formula	symmetry	system	theory	remark	result
trigonal ordered Hf0.25Zr0.75Sb0.5As0.5	#156	neutral Hf-on-Sb antisite (Hf_{Sb}) (next to 3 Hf and 3 Zr), 32-atom cell, from the pure elements	r2SCAN+rVV10	-	formation energy 5.14 eV
orthorhombic Ir1 La2 Sn8	#65	Sn-site Ga (Ga_{Sn}) (site 2 of 3), 1 in 24	GGA-PBEsol	-	average DOS within approximately ±0.4 eV of the Fermi level 0.405 states/eV per atom
Nb2AlC MAX phase	P63/mmc	Lu substituting for Nb, 1 in 16	r²SCAN	-	energy of substitution 0.33 eV
orthorhombic Ag4 La2 Mg4 Nd1	#71	-	GGA-PBEsol	-	theoretical density 5.966 g/cc; average distance from each atom to its closest neighbor 2.908 Å; a-axis lattice constant 4.400 Å; lattice parameter b 8.030 Å; unit-cell parameter c 14.98 Å; mean La–neighbor distance (13 nearest neighbors) 3.343 Å
tetragonal Ba1 Bi1 H1 Mg1	#129	(100) surface, 4.7 Å film	HISS	-	conduction band minimum below the vacuum level 1.75 eV
monoclinic Cd3 S1 Se6 Zn4	#8	Zn-site Sb (Sb_{Zn}) (site 3 of 4), 1 in 12	HSE	doubtful: a missing or small moment may come from starting with too little spin, or none	computed largest eigenvalue gap in the neighborhood of the Fermi level 1.262 eV; computed occupied-unoccupied gap 0.000 eV
orthorhombic Cu2 Zn3	#43	(100) surface, 8.7 Å film	PET-OMat-S (machine-learned potential)	-	E_surf 0.84 J m-2
tetragonal Ir1 La2 Pt3 Si4	#115	neutral C at an interstitial site (C_{i}), 40-atom cell	HSE	-	average DOS within approximately ±0.4 eV of the Fermi level 0.337 states/eV per atom